{"compound": "Cr7Ge", "space_group": "Pm-3", "method": "DFT-PBEsol", "lowest zone-centre optic mode frequency (negative when imaginary) [cm^-1]": 163.5}
{"compound": "Pb5S2SeTe2", "space_group": "I4mm", "method": "PET-MAD-S 1.6 (machine-learned potential)", "lowest zone-centre optic mode frequency (negative when imaginary) [cm^-1]": -79.14}
{"compound": "Pd2TeSe6", "space_group": "P-31m", "method": "hybrid DFT (HSE06)", "lowest zone-centre optic mode frequency (negative when imaginary) [cm^-1]": 46.48}
{"compound": "InAl4Sb5", "space_group": "Imm2", "method": "PET-OMat-S (machine-learned potential)", "lowest zone-centre optic mode frequency (negative when imaginary) [cm^-1]": 40.91}
{"compound": "Ta5Mn4Co", "space_group": "P4/mmm", "method": "DFT-PBEsol", "lowest zone-centre optic mode frequency (negative when imaginary) [cm^-1]": 51.05}
{"compound": "ScPtPdCu", "space_group": "Pmmm", "method": "PET-OMat-S (machine-learned potential)", "lowest zone-centre optic mode frequency (negative when imaginary) [cm^-1]": 119.5}
{"compound": "FeAu3F7", "space_group": "Cmmm", "method": "PET-OMat-S (machine-learned potential)", "remark": "doubtful: it relaxed to a cell whose proportions differ from the given one's by over 8%", "lowest zone-centre optic mode frequency (negative when imaginary) [cm^-1]": 24.11}
{"compound": "FeAu5", "space_group": "Cmmm", "method": "EAM (force field)", "remark": "not the ground state", "lowest zone-centre optic mode frequency (negative when imaginary) [cm^-1]": 72.34}